Simulation summary

According to r2SCAN+rVV10, a surface Si atom (bonded to H and 3 Si; 0.3 Å below the adsorbate-free surface's top heavy atom) beside reacted trisilylamine (split into H8NSi3 (on Si) and H (on Si)) on bare Si(100), with buckled dimers (p(2×2)) (coverage 0.85 per nm²) (remark: other products may be lower) has a d(Si–H) of 1.49 Å, a d_min(Si–Si) of 2.36 Å and a largest bonded Si–Si distance of 2.41 Å.